Compound & Space group & Theory & Calculated density [g/cm3] & experiment \\
\hline
tetragonal BaBOF$_{3}$ & P4$_{1}$2$_{1}$2 & DFT-r2SCAN & 4.81 & - \\
monoclinic MnScO$_{3}$ & Cc & r²SCAN+U+rVV10 & 4.52 & MnScO3 (P63cm): density 4350 kg/m³ \\